DFT results

r2SCAN meta-GGA gives tetragonal Mn2NiGe (#123) a volume of 13.3 Å³/atom.